* SnB4O7 (Pmn21): r²SCAN one-dimensional r.m.s. amplitude of vibration of tin atoms at 0 K 0.039 Å, one-dimensional r.m.s. amplitude of vibration of boron atoms at 0 K 0.049 Å, one-dimensional r.m.s. amplitude of vibration of oxygen atoms at 0 K 0.049 Å
* Mo2Se3S (P3m1, No. 156): HSE06 + spin-orbit coupling Seebeck coefficient S of the undoped material at 600 K -186 μV/K, Seebeck coefficient S of the undoped material at 900 K -113 μV/K
* BaGeSi3O9 (P-6c2): r²SCAN pressure coefficient dω/dp of the highest optical phonon 7.3 cm-1/GPa, mode Grüneisen parameter of the highest-frequency phonon 0.86, lowest Grüneisen parameter among modes from 50 cm-1 upward -2.5, K 135 GPa
* La2MgPdO6 (R-3, No. 148): r²SCAN maximum phonon frequency 697 cm^-1, highest long-wavelength LO phonon frequency ωLO 694 cm^-1, centroid of the phonon DOS 328 cm^-1, Debye temperature from the mean lattice vibrational frequency 629 K, largest phonon band gap 68 cm^-1, zero-point energy correction 60.9 meV/atom